First-principles data

When ZrRh5Si (P4/mmm, #123) is calculated with AM05, the density of states N(E) averaged over approximately EF ± 0.4 eV is 0.917 states/eV per atom. When the Al_i[0] defect in Pt3Cu2Al10 (C2/m, #12) (45 atoms/cell) is calculated with HISS, the density of states N(E) averaged over approximately EF ± 0.4 eV is 0.277 states/eV per atom. When Mg3Zr4 (P63/m) is calculated with DFT-r2SCAN, the density of states N(E) averaged over approximately EF ± 0.4 eV is 0.812 states/eV per atom. When the Ti_Pd[0] defect in Ti6PdIn (Pm-3, #200) (32 atoms/cell) is calculated with r²SCAN-L, the density of states N(E) averaged over approximately EF ± 0.4 eV is 1.426 states/eV per atom. When Bi substituting for Si in Hf2IrSi2 (C2/m) (1 in 12) is calculated with r²SCAN+SOC, the density of states N(E) averaged over approximately EF ± 0.4 eV is 0.340 states/eV per atom. When the V_Sn[0] defect (site 5 of 5) in Sn5Ge9Si2 (Cm, #8) (48 atoms/cell) is calculated with DFT-r2SCAN, the density of states N(E) averaged over approximately EF ± 0.4 eV is 0.164 states/eV per atom. When Zr2PtSi2 (C2/m, #12) is calculated with DFT-PBEsol (remark: doubtful: it relaxed to a cell whose proportions differ from the given one's by over 8%), the density of states N(E) averaged over approximately EF ± 0.4 eV is 0.545 states/eV per atom. We ran AM05 on the O_i[0] defect in Ba6GaSb2 (P31m, #157) (27 atoms/cell) and found that its density of states N(E) averaged over approximately EF ± 0.4 eV is 0.762 states/eV per atom.